Calculated properties

formula & symmetry & theory & formation energy [eV/atom] \\
\hline
AgAu3In8 & P422, no. 89 & hybrid DFT (HSE06) & -0.16 \\
CsLiTeBr6 & P312 & SevenNet-l3i5+D3(BJ) (machine-learned potential) & -1.19 \\